Calculated properties

NbWS<sub>3</sub>Te (Pm), neutral V<sub>S</sub> center (site 2 of 3), 36-atom supercell, referenced to the pure elements by rVV10 → defect formation energy 3.02 eV
Ti<sub>4</sub>AuGaC<sub>2</sub> (P-6m2), neutral V<sub>Ti</sub> center (site 2 of 2), 32-atom supercell, referenced to the pure elements by HSE06 (remark: doubtful: it includes the strain energy of another functional's geometry) → defect formation energy 4.69 eV
BaPd<sub>5</sub>Au<sub>7</sub> (C2), neutral V<sub>Au</sub> center (next to 8 Au, 1 Ba and 5 Pd), 26-atom supercell, referenced to the pure elements by r2SCAN+SOC (remark: doubtful: it includes the strain energy of another functional's geometry) → defect formation energy 0.82 eV
ZrPtGa<sub>2</sub> (Pnma), neutral V<sub>Pt</sub> center, 32-atom supercell, referenced to the pure elements by r2SCAN → defect formation energy 2.65 eV
KCdN<sub>3</sub>O<sub>6</sub> (R3), neutral O<sub>i</sub> center, 33-atom supercell, referenced to the pure elements by r2SCAN → defect formation energy -0.24 eV
Sc<sub>8</sub>As<sub>3</sub>Te<sub>3</sub>Se (R-3m), neutral H<sub>i</sub> center, 30-atom supercell, referenced to the pure elements by SevenNet-0 (machine-learned potential) → defect formation energy -1.18 eV
rubidium potassium copper arsenide RbK2Cu3As2 (R-3m), neutral As vacancy (V_{As}), 32-atom cell, from the pure elements by r2SCAN+rVV10 → defect formation energy 3.54 eV
Ni<sub>3</sub>Cu<sub>2</sub>Ga (Cmmm), neutral Ga<sub>Cu</sub> center, 36-atom supercell, referenced to the pure elements by SOGGA (remark: doubtful: it includes the strain energy of another functional's geometry) → defect formation energy -1.26 eV
PuO (R-3m), neutral Pu<sub>i</sub> center, 28-atom host supercell, Pu-rich regime by PET-OMat-S (machine-learned potential) (remark: doubtful) → defect formation energy 4.78 eV
SrMg<sub>6</sub>Al<sub>2</sub> (P4/mmm), neutral V<sub>Al</sub> center, 72-atom supercell, referenced to the pure elements by PBEsol → defect formation energy 0.63 eV
Pd<sub>6</sub>InSb (P-6m2), neutral Sb<sub>Pd</sub> center (site 2 of 2), 24-atom supercell, referenced to the pure elements by rev-vdW-DF2 (remark: doubtful: it includes the strain energy of another functional's geometry) → defect formation energy 1.40 eV
PdAu<sub>7</sub>Ag<sub>4</sub> (P-1), neutral V<sub>Au</sub> center (site 3 of 4), 24-atom supercell, referenced to the pure elements by WC (remark: doubtful: it includes the strain energy of another functional's geometry) → defect formation energy 1.29 eV
Cs<sub>2</sub>LiBi (Cmcm), neutral V<sub>Bi</sub> center, 32-atom supercell, referenced to the pure elements by SevenNet-0 (machine-learned potential) → defect formation energy 1.38 eV
Hf<sub>2</sub>CoAl<sub>3</sub> (P6<sub>3</sub>/mmc), neutral Al<sub>Hf</sub> center, 36-atom supercell, referenced to the pure elements by r2SCAN (remark: doubtful) → defect formation energy 0.91 eV
La<sub>3</sub>Pt<sub>4</sub>Ge<sub>4</sub> (Immm), neutral V<sub>Ge</sub> center (3-fold site), 33-atom supercell, referenced to the pure elements by PET-OMat-S (machine-learned potential) → defect formation energy 2.02 eV
RbCl2F (P4/mmm), neutral Cl vacancy, 32-atom cell, from the pure elements by r2SCAN → defect formation energy 1.15 eV